| Crystal | System | Theory | Remark | ¹⁷O quadrupole coupling constant (C_Q) [MHz] | Quadrupole asymmetry parameter η |
|---|---|---|---|---|---|
| amorphous InGaZnO4 | O atom (neighbours In at 2.09 Å (which has 5 O), In at 2.11 Å (6 O), In at 2.12 Å (6 O); 2.71 Å from the defect) at interstitial H (charge -1; as H on metal; nearest metals Zn at 1.7 Å, In at 1.9 Å, Zn at 2.4 Å, In at 3.1 Å and Ga at 3.5 Å) | HSE06 on r2SCAN geometries | such values missed their lab check; a learned potential made the glass; usually not the lowest form at this charge | 5.89 | 0.68 |